First-principles data

Crystal & System & Method & Ground-state spin multiplicity \\
\hline
gaseous RuF(CO) & name: carbonylfluororuthenium & ωB97M-V//ωB97X-D3(BJ) & 4 \\